Relaxed structures from a DFT study of V on Nb's site at the 1/2⟨111⟩ edge dislocation in Nb (Im-3m)

They can include metastable forms and reference structures, such as a clean host or a free molecule. Learned potentials proposed many of the starting structures, and made any amorphous part.

The defect in the dipole's cell (Nb413V), relaxed in PBEsol with the first 229 atoms held:
414
Lattice="32.6508 0 0 0.5205 27.8185 -2.6723 0 0 8.0168" pbc="T T T"
Nb 3.41 17.716 -1.375
Nb 6.192 17.789 -1.361
Nb 11.879 22.409 -1.353
Nb 11.954 26.943 -1.353
Nb 9.033 27.004 -1.351
Nb 8.995 17.804 -1.336
Nb 11.789 17.762 -1.32
Nb 6.155 22.422 -1.344
Nb 9.017 22.437 -1.348
Nb 3.171 26.859 -1.346
Nb 6.121 26.969 -1.348
Nb 3.302 5.685 -0.053
Nb 6.39 5.885 -0.086
Nb 3.584 1.307 -0.032
Nb 12.477 1.31 0.004
Nb 6.557 1.438 -0.029
Nb 9.505 1.443 -0.002
Nb 21.5 5.403 -0.008
Nb 27.224 5.407 -0.016
Nb 18.624 5.462 0.002
Nb 30.104 5.469 -0.021
Nb 0.351 5.561 -0.037
Nb 15.724 5.557 0.021
Nb 12.765 5.692 0.037
Nb 21.573 10.046 -0.038
Nb 24.371 10.016 -0.019
Nb 27.172 10.042 0.006
Nb 18.805 10.137 -0.041
Nb 29.946 10.129 0.016
Nb 16.091 10.279 -0.03
Nb 32.67 10.267 0.012
Nb 2.693 10.448 0
Nb 13.425 10.468 -0.014
Nb 5.356 10.669 -0.003
Nb 10.761 10.688 -0.009
Nb 8.059 10.792 -0.005
Nb 2.559 15.285 -0.034
Nb 13.566 15.306 0.016
Nb 5.293 15.411 -0.029
Nb 10.831 15.423 0.014
Nb 8.061 15.461 -0.008
Nb 5.227 20.105 -0.019
Nb 8.063 20.132 -0.009
Nb 10.899 20.116 -0.001
Nb 13.72 20.061 -0.001
Nb 13.863 24.626 -0.031
Nb 5.172 24.683 -0.001
Nb 8.065 24.728 -0.011
Nb 10.952 24.707 -0.021
Nb 9.659 5.895 0.06
Nb 4.67 8.166 1.25
Nb 7.227 8.385 1.241
Nb 17.57 3.249 1.349
Nb 32.135 3.3 1.299
Nb 2.482 3.455 1.286
Nb 5.515 3.633 1.29
Nb 8.533 3.694 1.328
Nb 20.587 7.726 1.312
Nb 23.418 7.691 1.316
Nb 26.255 7.699 1.328
Nb 29.085 7.746 1.334
Nb 17.778 7.8 1.318
Nb 31.895 7.833 1.331
Nb 15.009 7.916 1.344
Nb 2.006 7.959 1.305
Nb 17.977 12.588 1.302
Nb 31.684 12.628 1.341
Nb 1.711 12.812 1.332
Nb 15.299 12.77 1.318
Nb 4.395 12.996 1.317
Nb 12.624 12.958 1.338
Nb 7.131 13.103 1.322
Nb 9.905 13.091 1.343
Nb 4.333 17.747 1.3
Nb 7.125 17.8 1.319
Nb 9.928 17.796 1.343
Nb 4.239 22.39 1.33
Nb 7.11 22.431 1.327
Nb 9.97 22.432 1.323
Nb 12.837 22.391 1.317
Nb 4.16 26.903 1.324
Nb 12.938 26.906 1.319
Nb 7.095 26.991 1.324
Nb 10.002 26.994 1.32
Nb 14.587 3.4 1.363
Nb 11.556 3.588 1.361
Nb 12.324 8.103 1.392
Nb 9.76 8.363 1.449
Nb 12.713 17.734 1.354
Nb 1.583 1.199 2.643
Nb 4.579 1.356 2.639
Nb 7.54 1.46 2.65
Nb 31.067 5.497 2.647
Nb 1.327 5.598 2.631
Nb 4.307 5.744 2.611
Nb 7.445 5.911 2.619
Nb 22.504 10.029 2.639
Nb 19.723 10.1 2.63
Nb 16.988 10.227 2.637
Nb 3.465 15.334 2.638
Nb 6.213 15.436 2.649
Nb 11.918 24.685 2.648
Nb 13.477 1.254 2.675
Nb 10.491 1.409 2.674
Nb 19.585 5.438 2.669
Nb 22.454 5.392 2.662
Nb 28.182 5.424 2.655
Nb 16.697 5.521 2.687
Nb 13.761 5.641 2.702
Nb 10.708 5.841 2.738
Nb 25.306 10.019 2.662
Nb 28.101 10.064 2.683
Nb 30.86 10.171 2.688
Nb 0.913 10.322 2.68
Nb 14.311 10.4 2.653
Nb 3.578 10.52 2.668
Nb 11.655 10.622 2.663
Nb 6.257 10.727 2.669
Nb 8.96 10.781 2.669
Nb 14.467 15.253 2.684
Nb 11.748 15.392 2.689
Nb 8.987 15.458 2.673
Nb 6.172 20.118 2.656
Nb 9.008 20.131 2.667
Nb 11.842 20.102 2.672
Nb 6.139 24.705 2.668
Nb 9.026 24.729 2.659
Nb 5.519 8.267 3.889
Nb 0.478 3.348 3.967
Nb 15.587 3.345 4.031
Nb 3.492 3.516 3.958
Nb 12.568 3.525 4.036
Nb 6.523 3.672 3.973
Nb 9.539 3.677 4.014
Nb 21.529 7.71 3.985
Nb 24.364 7.689 3.992
Nb 27.2 7.711 4.003
Nb 18.711 7.77 3.987
Nb 30.025 7.771 4.008
Nb 0.172 7.871 3.996
Nb 15.926 7.873 4.006
Nb 2.905 8.016 3.965
Nb 13.208 8.029 4.043
Nb 8.07 8.384 3.988
Nb 16.19 12.708 3.986
Nb 32.579 12.689 4.011
Nb 2.602 12.876 4
Nb 13.518 12.897 4.004
Nb 5.299 13.046 3.986
Nb 8.057 13.111 4.001
Nb 10.819 13.059 4.019
Nb 13.632 17.699 4.026
Nb 5.261 17.772 3.977
Nb 8.06 17.805 4
Nb 10.86 17.782 4.021
Nb 5.198 22.408 4.001
Nb 8.063 22.436 3.999
Nb 10.923 22.423 3.994
Nb 5.144 26.94 3.997
Nb 13.928 26.86 3.991
Nb 8.065 27.003 3.995
Nb 10.976 26.972 3.992
Nb 10.613 8.295 4.126
Nb 14.479 1.197 5.348
Nb 2.585 1.254 5.315
Nb 5.571 1.402 5.312
Nb 11.483 1.362 5.349
Nb 8.523 1.462 5.334
Nb 20.543 5.418 5.339
Nb 26.268 5.395 5.329
Nb 29.142 5.445 5.326
Nb 32.032 5.528 5.313
Nb 2.31 5.639 5.299
Nb 5.342 5.82 5.266
Nb 23.437 10.02 5.318
Nb 26.24 10.027 5.343
Nb 20.645 10.069 5.304
Nb 17.893 10.18 5.306
Nb 15.199 10.337 5.321
Nb 1.804 10.383 5.349
Nb 12.541 10.544 5.335
Nb 4.464 10.599 5.34
Nb 9.86 10.743 5.339
Nb 7.158 10.771 5.339
Nb 1.658 15.23 5.313
Nb 4.376 15.377 5.312
Nb 7.136 15.454 5.328
Nb 4.285 20.088 5.324
Nb 7.117 20.128 5.332
Nb 9.954 20.126 5.343
Nb 12.782 20.083 5.344
Nb 4.203 24.656 5.346
Nb 7.102 24.72 5.337
Nb 9.988 24.722 5.328
Nb 12.888 24.658 5.317
Nb 17.661 5.49 5.352
Nb 14.746 5.596 5.37
Nb 11.752 5.76 5.393
Nb 8.58 5.912 5.356
Nb 29.026 10.093 5.359
Nb 31.768 10.217 5.36
Nb 15.363 15.196 5.351
Nb 9.91 15.445 5.353
Nb 12.66 15.353 5.362
Nb 1.477 3.4 6.634
Nb 4.504 3.579 6.631
Nb 3.794 8.084 6.621
Nb 6.368 8.347 6.551
Nb 16.581 3.294 6.699
Nb 13.58 3.459 6.709
Nb 10.547 3.64 6.699
Nb 7.53 3.692 6.659
Nb 19.647 7.746 6.658
Nb 22.473 7.699 6.658
Nb 25.31 7.691 6.669
Nb 28.143 7.726 6.677
Nb 16.848 7.834 6.669
Nb 30.961 7.8 6.679
Nb 1.093 7.912 6.66
Nb 14.101 7.968 6.701
Nb 8.903 8.386 6.742
Nb 17.082 12.647 6.652
Nb 0.82 12.751 6.68
Nb 14.409 12.833 6.669
Nb 3.497 12.938 6.667
Nb 11.725 13.014 6.689
Nb 6.211 13.083 6.66
Nb 8.982 13.107 6.681
Nb 11.458 8.194 6.768
Nb 22.59 17.105 -1.36
Nb 27.975 17.192 -1.351
Nb 19.909 17.301 -1.357
Nb 30.642 17.414 -1.356
Nb 0.674 17.586 -1.372
Nb 23.806 21.937 -1.387
Nb 20.665 22.079 -1.421
Nb 17.678 22.239 -1.39
Nb 14.761 22.343 -1.368
Nb 23.891 26.36 -1.353
Nb 20.931 26.474 -1.367
Nb 17.931 26.642 -1.364
Nb 14.926 26.808 -1.357
Nb 25.281 17.078 -1.348
Nb 17.245 17.504 -1.339
Nb 14.547 17.658 -1.322
Nb 30.085 22.164 -1.297
Nb 33.033 22.282 -1.319
Nb 3.277 22.368 -1.339
Nb 26.838 26.392 -1.322
Nb 29.817 26.543 -1.326
Nb 32.823 26.707 -1.333
Nb 27.011 21.958 -1.239
Nb 21.836 19.542 -0.158
Nb 19.237 19.814 -0.066
Nb 19.846 24.312 -0.057
Nb 24.353 0.813 -0.009
Nb 21.44 0.857 -0.005
Nb 27.27 0.868 -0.012
Nb 18.483 0.976 -0.006
Nb 30.231 0.989 -0.014
Nb 0.58 1.144 -0.026
Nb 15.482 1.139 0.002
Nb 24.36 5.383 -0.013
Nb 24.381 14.733 -0.018
Nb 21.628 14.783 -0.034
Nb 27.133 14.772 -0.005
Nb 18.93 14.946 -0.02
Nb 29.839 14.921 -0.01
Nb 16.255 15.134 -0.001
Nb 32.518 15.11 -0.024
Nb 24.397 19.556 -0.012
Nb 29.54 19.777 0.041
Nb 32.26 19.936 -0.002
Nb 2.404 20.041 -0.021
Nb 16.512 19.962 -0.023
Nb 25.865 24.112 0.029
Nb 22.874 24.15 -0.034
Nb 28.901 24.271 0.037
Nb 16.828 24.492 -0.048
Nb 31.923 24.451 0.026
Nb 2.247 24.59 0.009
Nb 26.95 19.514 0.125
Nb 21.732 21.985 1.224
Nb 20.501 3.143 1.34
Nb 23.395 3.091 1.327
Nb 26.281 3.108 1.319
Nb 29.187 3.182 1.31
Nb 20.694 12.444 1.295
Nb 23.451 12.374 1.31
Nb 26.219 12.385 1.331
Nb 28.971 12.472 1.345
Nb 23.488 17.087 1.309
Nb 26.177 17.112 1.324
Nb 20.795 17.221 1.315
Nb 28.866 17.267 1.323
Nb 18.135 17.442 1.327
Nb 31.534 17.476 1.311
Nb 1.579 17.634 1.298
Nb 15.454 17.611 1.347
V 24.933 21.997 1.336
Nb 18.662 22.196 1.275
Nb 1.351 22.314 1.345
Nb 15.724 22.312 1.296
Nb 21.922 26.419 1.308
Nb 24.872 26.354 1.332
Nb 27.828 26.44 1.348
Nb 18.934 26.582 1.308
Nb 30.819 26.599 1.344
Nb 1.174 26.761 1.335
Nb 15.926 26.754 1.312
Nb 28.049 22.03 1.407
Nb 31.075 22.208 1.365
Nb 22.692 19.467 2.514
Nb 22.539 14.75 2.643
Nb 19.824 14.882 2.645
Nb 0.761 15.17 2.644
Nb 20.126 19.741 2.585
Nb 17.431 19.92 2.637
Nb 23.893 24.101 2.629
Nb 20.858 24.243 2.612
Nb 17.826 24.436 2.618
Nb 14.845 24.587 2.636
Nb 22.415 0.831 2.666
Nb 25.323 0.819 2.661
Nb 19.475 0.928 2.666
Nb 28.25 0.9 2.659
Nb 31.228 1.039 2.654
Nb 16.485 1.083 2.672
Nb 25.314 5.386 2.658
Nb 25.298 14.737 2.658
Nb 28.041 14.813 2.669
Nb 30.732 14.985 2.657
Nb 17.147 15.073 2.666
Nb 25.233 19.552 2.696
Nb 30.438 19.841 2.697
Nb 0.535 19.975 2.662
Nb 14.654 20.034 2.667
Nb 3.342 20.068 2.651
Nb 26.881 24.166 2.692
Nb 29.91 24.339 2.705
Nb 32.919 24.502 2.692
Nb 3.226 24.626 2.677
Nb 27.808 19.596 2.775
Nb 22.773 21.929 3.88
Nb 19.659 22.146 3.935
Nb 21.468 3.119 4.008
Nb 24.356 3.088 3.997
Nb 27.246 3.128 3.987
Nb 18.553 3.207 4.018
Nb 30.164 3.217 3.979
Nb 21.609 12.41 3.97
Nb 24.374 12.367 3.99
Nb 27.139 12.405 4.009
Nb 18.878 12.534 3.97
Nb 29.88 12.518 4.018
Nb 24.385 17.068 3.982
Nb 27.077 17.139 3.993
Nb 21.69 17.151 3.988
Nb 29.753 17.344 3.994
Nb 19.023 17.376 3.994
Nb 32.428 17.534 3.979
Nb 16.353 17.56 4.013
Nb 2.491 17.679 3.969
Nb 32.055 22.247 4.031
Nb 2.314 22.343 4.011
Nb 16.697 22.277 3.959
Nb 13.798 22.369 3.984
Nb 22.909 26.377 3.98
Nb 25.855 26.369 4.014
Nb 19.935 26.525 3.979
Nb 28.819 26.493 4.021
Nb 16.929 26.697 3.982
Nb 31.821 26.654 4.015
Nb 2.173 26.811 4.002
Nb 25.992 21.94 4.052
Nb 29.089 22.109 4.057
Nb 23.56 19.458 5.233
Nb 20.998 19.653 5.222
Nb 23.384 0.814 5.339
Nb 26.293 0.84 5.333
Nb 20.461 0.886 5.341
Nb 29.238 0.943 5.332
Nb 17.486 1.028 5.342
Nb 32.229 1.091 5.322
Nb 23.407 5.385 5.333
Nb 23.458 14.733 5.322
Nb 26.22 14.744 5.334
Nb 20.722 14.824 5.313
Nb 28.943 14.86 5.339
Nb 18.038 15.011 5.332
Nb 31.624 15.049 5.324
Nb 18.342 19.873 5.293
Nb 1.467 20.011 5.328
Nb 15.587 20.001 5.331
Nb 24.877 24.127 5.336
Nb 21.87 24.19 5.289
Nb 18.835 24.379 5.286
Nb 15.834 24.541 5.303
Nb 26.085 19.472 5.447
Nb 28.656 19.7 5.412
Nb 31.342 19.893 5.357
Nb 27.887 24.214 5.381
Nb 30.919 24.399 5.377
Nb 1.26 24.548 5.358
Nb 31.146 3.256 6.648
Nb 22.53 12.388 6.648
Nb 19.783 12.485 6.64
Nb 22.432 3.101 6.676
Nb 25.317 3.094 6.666
Nb 19.529 3.173 6.687
Nb 28.214 3.153 6.656
Nb 25.298 12.371 6.669
Nb 28.057 12.433 6.687
Nb 30.784 12.571 6.689

The defect in the dipole's cell (Nb413V), relaxed in PBEsol with the first 230 atoms held:
414
Lattice="32.6508 0 0 0.5205 27.8185 -2.6723 0 0 8.0168" pbc="T T T"
Nb 25.284 17.039 -1.354
Nb 22.582 17.095 -1.353
Nb 23.793 21.912 -1.389
Nb 20.648 22.086 -1.402
Nb 17.668 22.239 -1.383
Nb 23.89 26.363 -1.35
Nb 20.927 26.477 -1.362
Nb 17.927 26.644 -1.361
Nb 14.924 26.809 -1.356
Nb 19.906 17.304 -1.349
Nb 17.246 17.505 -1.334
Nb 26.84 26.405 -1.327
Nb 3.302 5.685 -0.053
Nb 6.39 5.885 -0.086
Nb 21.847 19.557 -0.133
Nb 19.237 19.814 -0.052
Nb 19.835 24.319 -0.05
Nb 24.354 0.816 -0.009
Nb 21.44 0.858 -0.006
Nb 27.271 0.87 -0.011
Nb 18.482 0.978 -0.004
Nb 15.481 1.141 0.003
Nb 12.477 1.31 0.004
Nb 21.5 5.403 -0.008
Nb 24.36 5.384 -0.013
Nb 27.224 5.407 -0.016
Nb 18.624 5.462 0.002
Nb 30.104 5.469 -0.021
Nb 0.351 5.561 -0.037
Nb 15.724 5.557 0.021
Nb 12.765 5.692 0.037
Nb 21.573 10.046 -0.038
Nb 24.371 10.016 -0.019
Nb 27.172 10.042 0.006
Nb 18.805 10.137 -0.041
Nb 29.946 10.129 0.016
Nb 16.091 10.279 -0.03
Nb 13.425 10.468 -0.014
Nb 24.377 14.71 -0.019
Nb 21.621 14.776 -0.034
Nb 27.14 14.761 -0.001
Nb 18.927 14.946 -0.017
Nb 16.256 15.135 0.001
Nb 24.396 19.438 -0.031
Nb 25.882 24.14 0.009
Nb 22.866 24.154 -0.032
Nb 16.822 24.494 -0.044
Nb 9.659 5.895 0.06
Nb 4.67 8.166 1.25
Nb 7.227 8.385 1.241
Nb 20.5 3.145 1.339
Nb 23.394 3.094 1.328
Nb 26.281 3.11 1.319
Nb 17.57 3.249 1.349
Nb 29.187 3.184 1.31
Nb 32.135 3.3 1.299
Nb 2.482 3.455 1.286
Nb 5.515 3.633 1.29
Nb 8.533 3.694 1.328
Nb 20.587 7.726 1.312
Nb 23.418 7.691 1.316
Nb 26.255 7.699 1.328
Nb 29.085 7.746 1.334
Nb 17.778 7.8 1.318
Nb 31.895 7.833 1.331
Nb 15.009 7.916 1.344
Nb 2.006 7.959 1.305
Nb 20.691 12.442 1.295
Nb 23.449 12.367 1.309
Nb 26.223 12.377 1.333
Nb 28.975 12.471 1.346
Nb 17.977 12.588 1.302
Nb 15.299 12.77 1.318
Nb 23.482 17.05 1.316
Nb 26.185 17.077 1.317
Nb 20.791 17.225 1.321
Nb 18.135 17.444 1.333
Nb 24.929 21.908 1.348
Nb 21.684 22.006 1.252
Nb 18.651 22.197 1.285
Nb 21.92 26.427 1.311
Nb 24.873 26.358 1.333
Nb 27.831 26.449 1.347
Nb 18.929 26.586 1.311
Nb 15.924 26.755 1.314
Nb 14.587 3.4 1.363
Nb 11.556 3.588 1.361
Nb 12.324 8.103 1.392
Nb 9.76 8.363 1.449
Nb 22.695 19.476 2.53
Nb 31.067 5.497 2.647
Nb 1.327 5.598 2.631
Nb 4.307 5.744 2.611
Nb 7.445 5.911 2.619
Nb 22.504 10.029 2.639
Nb 19.723 10.1 2.63
Nb 16.988 10.227 2.637
Nb 22.532 14.739 2.639
Nb 19.82 14.884 2.649
Nb 20.125 19.745 2.602
Nb 17.428 19.921 2.644
Nb 20.848 24.253 2.623
Nb 17.82 24.44 2.623
Nb 22.415 0.834 2.666
Nb 25.322 0.824 2.663
Nb 19.474 0.93 2.667
Nb 28.252 0.904 2.662
Nb 16.484 1.085 2.673
Nb 13.477 1.254 2.675
Nb 19.585 5.438 2.669
Nb 22.454 5.392 2.662
Nb 25.314 5.388 2.658
Nb 28.182 5.424 2.655
Nb 16.697 5.521 2.687
Nb 13.761 5.641 2.702
Nb 10.708 5.841 2.738
Nb 25.306 10.019 2.662
Nb 28.101 10.064 2.683
Nb 30.86 10.171 2.688
Nb 14.311 10.4 2.653
Nb 11.655 10.622 2.663
Nb 25.303 14.714 2.66
Nb 17.146 15.073 2.667
Nb 25.23 19.433 2.723
Nb 23.873 24.131 2.653
Nb 26.89 24.174 2.693
Nb 5.519 8.267 3.889
Nb 22.733 21.94 3.919
Nb 21.468 3.121 4.008
Nb 24.356 3.092 3.997
Nb 27.246 3.13 3.988
Nb 18.552 3.208 4.018
Nb 30.165 3.218 3.98
Nb 0.478 3.348 3.967
Nb 15.587 3.345 4.031
Nb 12.568 3.525 4.036
Nb 6.523 3.672 3.973
Nb 9.539 3.677 4.014
Nb 21.529 7.71 3.985
Nb 24.364 7.689 3.992
Nb 27.2 7.711 4.003
Nb 18.711 7.77 3.987
Nb 30.025 7.771 4.008
Nb 0.172 7.871 3.996
Nb 15.926 7.873 4.006
Nb 2.905 8.016 3.965
Nb 13.208 8.029 4.043
Nb 8.07 8.384 3.988
Nb 21.606 12.408 3.969
Nb 24.373 12.36 3.989
Nb 27.144 12.4 4.012
Nb 18.876 12.534 3.97
Nb 16.19 12.708 3.986
Nb 24.383 17.029 3.989
Nb 21.682 17.154 3.994
Nb 19.022 17.378 4
Nb 16.354 17.561 4.016
Nb 19.643 22.148 3.95
Nb 16.693 22.278 3.967
Nb 22.907 26.388 3.986
Nb 25.856 26.374 4.014
Nb 19.931 26.53 3.982
Nb 16.925 26.699 3.984
Nb 10.613 8.295 4.126
Nb 26.003 21.923 4.066
Nb 23.555 19.439 5.239
Nb 20.999 19.66 5.246
Nb 23.385 0.819 5.338
Nb 26.294 0.843 5.334
Nb 20.46 0.89 5.339
Nb 29.24 0.946 5.333
Nb 17.484 1.03 5.343
Nb 14.479 1.197 5.348
Nb 20.543 5.418 5.339
Nb 23.407 5.386 5.333
Nb 26.268 5.395 5.329
Nb 29.142 5.445 5.326
Nb 32.032 5.528 5.313
Nb 2.31 5.639 5.299
Nb 5.342 5.82 5.266
Nb 23.437 10.02 5.318
Nb 26.24 10.027 5.343
Nb 20.645 10.069 5.304
Nb 17.893 10.18 5.306
Nb 15.199 10.337 5.321
Nb 12.541 10.544 5.335
Nb 23.452 14.719 5.317
Nb 26.226 14.729 5.34
Nb 20.717 14.826 5.315
Nb 18.036 15.011 5.334
Nb 18.34 19.873 5.304
Nb 24.876 24.126 5.34
Nb 21.859 24.197 5.301
Nb 18.825 24.383 5.294
Nb 15.83 24.543 5.306
Nb 17.661 5.49 5.352
Nb 14.746 5.596 5.37
Nb 11.752 5.76 5.393
Nb 8.58 5.912 5.356
Nb 29.026 10.093 5.359
Nb 31.768 10.217 5.36
Nb 26.088 19.455 5.444
Nb 31.147 3.257 6.648
Nb 1.477 3.4 6.634
Nb 3.794 8.084 6.621
Nb 6.368 8.347 6.551
Nb 22.526 12.383 6.646
Nb 19.78 12.485 6.64
Nb 22.432 3.104 6.676
Nb 25.318 3.097 6.667
Nb 19.529 3.174 6.687
Nb 28.215 3.155 6.657
Nb 16.581 3.294 6.699
Nb 13.58 3.459 6.709
Nb 10.547 3.64 6.699
Nb 7.53 3.692 6.659
Nb 19.647 7.746 6.658
Nb 22.473 7.699 6.658
Nb 25.31 7.691 6.669
Nb 28.143 7.726 6.677
Nb 16.848 7.834 6.669
Nb 30.961 7.8 6.679
Nb 1.093 7.912 6.66
Nb 14.101 7.968 6.701
Nb 8.903 8.386 6.742
Nb 25.299 12.364 6.67
Nb 28.062 12.431 6.688
Nb 17.082 12.647 6.652
Nb 14.409 12.833 6.669
Nb 11.458 8.194 6.768
Nb 27.984 17.198 -1.357
Nb 30.644 17.419 -1.367
Nb 0.681 17.595 -1.378
Nb 3.424 17.737 -1.369
Nb 14.757 22.342 -1.363
Nb 11.951 26.941 -1.354
Nb 6.122 26.964 -1.351
Nb 9.03 26.999 -1.355
Nb 14.544 17.658 -1.318
Nb 6.177 17.827 -1.34
Nb 8.985 17.81 -1.328
Nb 11.783 17.765 -1.314
Nb 27.053 21.976 -1.277
Nb 30.106 22.166 -1.315
Nb 3.297 22.346 -1.335
Nb 33.052 22.275 -1.329
Nb 6.138 22.384 -1.321
Nb 9.006 22.428 -1.338
Nb 11.874 22.406 -1.347
Nb 29.826 26.547 -1.328
Nb 32.831 26.707 -1.334
Nb 3.174 26.854 -1.346
Nb 30.234 0.991 -0.014
Nb 0.584 1.143 -0.026
Nb 3.586 1.304 -0.032
Nb 6.558 1.436 -0.03
Nb 9.505 1.441 -0.003
Nb 32.67 10.269 0.013
Nb 2.694 10.45 0.002
Nb 5.356 10.672 -0.003
Nb 10.76 10.69 -0.01
Nb 8.059 10.795 -0.006
Nb 29.844 14.925 -0.015
Nb 32.521 15.116 -0.026
Nb 2.564 15.298 -0.032
Nb 13.563 15.308 0.017
Nb 5.292 15.424 -0.027
Nb 10.825 15.429 0.016
Nb 8.053 15.474 -0.008
Nb 29.543 19.784 0.021
Nb 32.271 19.938 -0.015
Nb 2.447 20.04 -0.029
Nb 16.508 19.963 -0.017
V 5.224 20.114 -0.015
Nb 8.018 20.131 0.001
Nb 10.889 20.116 0.008
Nb 13.717 20.061 0.002
Nb 28.915 24.283 0.027
Nb 31.938 24.452 0.019
Nb 2.258 24.58 0.007
Nb 13.86 24.625 -0.03
Nb 5.172 24.675 -0.001
Nb 8.056 24.716 -0.011
Nb 10.945 24.702 -0.02
Nb 26.943 19.524 0.102
Nb 31.685 12.631 1.342
Nb 1.713 12.817 1.334
Nb 4.395 13.002 1.319
Nb 12.622 12.961 1.338
Nb 7.129 13.11 1.32
Nb 9.902 13.095 1.341
Nb 28.871 17.276 1.315
Nb 31.535 17.483 1.301
Nb 1.585 17.64 1.291
Nb 15.452 17.612 1.35
Nb 4.342 17.785 1.284
Nb 7.105 17.822 1.316
Nb 9.915 17.805 1.348
Nb 1.364 22.307 1.332
Nb 15.721 22.312 1.302
Nb 4.254 22.354 1.309
Nb 7.09 22.409 1.324
Nb 9.956 22.423 1.327
Nb 12.832 22.389 1.321
Nb 30.827 26.602 1.343
Nb 1.182 26.759 1.336
Nb 4.162 26.898 1.326
Nb 12.934 26.903 1.319
Nb 7.093 26.985 1.321
Nb 9.999 26.989 1.318
Nb 12.708 17.737 1.359
Nb 28.097 22.055 1.377
Nb 31.093 22.208 1.352
Nb 1.584 1.197 2.644
Nb 4.58 1.353 2.639
Nb 7.54 1.458 2.649
Nb 0.765 15.176 2.644
Nb 3.468 15.344 2.64
Nb 6.208 15.449 2.647
Nb 0.548 19.975 2.644
Nb 3.36 20.066 2.628
Nb 6.151 20.118 2.631
Nb 14.84 24.587 2.638
Nb 11.912 24.681 2.648
Nb 31.232 1.04 2.654
Nb 10.49 1.407 2.674
Nb 0.914 10.324 2.682
Nb 3.579 10.523 2.669
Nb 6.257 10.729 2.668
Nb 8.96 10.784 2.667
Nb 28.049 14.808 2.669
Nb 30.737 14.99 2.653
Nb 14.464 15.255 2.685
Nb 11.743 15.397 2.691
Nb 8.98 15.465 2.673
Nb 27.787 19.624 2.744
Nb 30.437 19.845 2.679
Nb 14.651 20.033 2.672
Nb 8.995 20.131 2.676
Nb 11.835 20.102 2.679
Nb 29.928 24.345 2.699
Nb 32.933 24.501 2.687
Nb 3.234 24.616 2.675
Nb 6.135 24.694 2.666
Nb 9.018 24.722 2.659
Nb 3.492 3.515 3.958
Nb 29.884 12.519 4.018
Nb 32.58 12.692 4.012
Nb 2.604 12.88 4.002
Nb 13.517 12.899 4.004
Nb 5.299 13.05 3.986
Nb 8.055 13.116 3.999
Nb 10.816 13.063 4.017
Nb 27.089 17.132 3.986
Nb 29.757 17.352 3.983
Nb 32.432 17.54 3.969
Nb 2.503 17.688 3.964
Nb 13.629 17.701 4.029
Nb 5.259 17.78 3.979
Nb 8.044 17.815 4.007
Nb 10.85 17.787 4.027
Nb 29.11 22.118 4.038
Nb 32.076 22.244 4.02
Nb 2.331 22.332 4.002
Nb 5.197 22.4 4.002
Nb 8.047 22.425 4.006
Nb 10.913 22.419 4
Nb 13.793 22.368 3.988
Nb 28.826 26.497 4.018
Nb 31.829 26.654 4.014
Nb 2.179 26.808 4.002
Nb 5.145 26.937 3.996
Nb 13.926 26.859 3.991
Nb 8.063 26.999 3.993
Nb 10.973 26.969 3.991
Nb 32.232 1.092 5.322
Nb 2.586 1.252 5.315
Nb 5.571 1.4 5.311
Nb 11.482 1.36 5.348
Nb 8.522 1.46 5.332
Nb 4.465 10.601 5.341
Nb 9.859 10.745 5.338
Nb 7.157 10.774 5.338
Nb 28.949 14.864 5.336
Nb 31.629 15.053 5.321
Nb 1.661 15.237 5.314
Nb 4.38 15.389 5.316
Nb 7.132 15.463 5.329
Nb 31.348 19.895 5.34
Nb 1.479 20.01 5.316
Nb 15.583 20.001 5.337
Nb 4.206 24.646 5.348
Nb 7.097 24.709 5.338
Nb 9.981 24.717 5.329
Nb 12.883 24.656 5.318
Nb 1.805 10.385 5.35
Nb 15.361 15.197 5.351
Nb 12.656 15.356 5.363
Nb 9.904 15.45 5.354
Nb 28.656 19.712 5.385
Nb 4.3 20.088 5.351
Nb 7.095 20.127 5.356
Nb 9.939 20.125 5.357
Nb 12.778 20.084 5.35
Nb 27.902 24.223 5.37
Nb 30.936 24.401 5.369
Nb 1.273 24.544 5.355
Nb 4.505 3.578 6.63
Nb 30.787 12.573 6.689
Nb 0.822 12.755 6.682
Nb 3.498 12.945 6.669
Nb 11.723 13.016 6.688
Nb 6.211 13.089 6.659
Nb 8.98 13.112 6.678
